DFT (PBEsol) predicts that FrAgCu2Se2 [C2/m, No. 12] ((010) plane strained biaxially by -1%) has a lowest optical phonon frequency at Γ (imaginary shown as negative) of 45.02 1/cm, an average high-frequency dielectric constant of 5.647 and a directionally averaged long-wavelength refractive index of 2.376.
MS-B86bl gives ordered GeS0.25Se0.75 [R-3m, No. 166] (remark: doubtful: it includes the strain energy of another functional's geometry) a formation energy from the elements of -0.11 eV atom⁻¹.
HSE06 hybrid DFT gives ordered Nb0.5Ta0.5Mo2 [Cmmm, No. 65] (strained +4.5% in shear between [100] and [001]) a computed energy gap of 0.00 eV.
DFT (PBEsol) gives Ga3AlN3P [R3m] (-1% biaxial strain in the (0001) plane) a strain-induced change in total energy of 2.912 meV per atom and a direction-averaged in-plane stress σip (positive for tension) of -3.504 GPa.
DFT (PBEsol) gives Mg3Pd3Zn2 [Immm, No. 71] an average DOS within approximately ±0.4 eV of the Fermi level of 0.259 states/eV per atom, an isotropic shear modulus μ (Hill approximation) of 44.84 GPa, a polycrystalline Young's modulus (Hill) of 117.6 GPa, a Hill-averaged Poisson ratio of 0.311, an aggregate compressional wave velocity VP of 4.779 km s⁻¹ and an aggregate shear-wave velocity VS of 2.502 km s⁻¹.
WC predicts that SiC [Imm2, No. 44] ((100) plane strained biaxially by -0.8%) has a computed lowest direct band-gap energy E_dir of 1.671 eV. Experimentally, unstrained SiC (3C, F-43m) has a smallest direct gap of 6.0 eV (298 K).
GFN1-xTB (tight binding) gives GaAl2P2As [P3m1, No. 156] ((0001) plane strained biaxially by +1.5%) a strain-induced change in total energy of 4.050 meV per atom and a direction-averaged in-plane stress σip (positive for tension) of 1.978 GPa.
DD-RSH-CAM gives Sr2ZnTe2F2 [P-4m2, No. 115] (+3.6% biaxial strain in (100), no Poisson relaxation) a computed lowest direct band-gap energy E_dir of 2.777 eV.
r2SCAN meta-GGA predicts that SrMgLa2 [Pmm2, No. 25] (fixed CaMgLa2 cell) has an average DOS within approximately ±0.2 eV of the Fermi level of 1.048 states/eV per atom, a ⟨vF⟩ of 2.922 10⁵ m/s, an orientationally averaged unscreened plasma frequency of 3.261 eV and an orientation-averaged ρλ product of 18.11 10⁻¹⁶ Ω m².
PBEsol+U predicts that ordered Mg0.5Cd0.25Zn0.25Se [P-42m, No. 111] has a B0 of 52 GPa.
HSE06 hybrid DFT gives Ca2HfZrO6 [C2/m] a maximum zone-centre vibrational frequency of the computational cell of 735.0 1/cm and an energy relative to the composition-weighted average of CaZrO3 and CaHfO3 in their Cmcm forms of 0.171 meV per atom.
rVV10 gives VWS4 [Amm2] a volume per atom of 18.4 A^3/atom.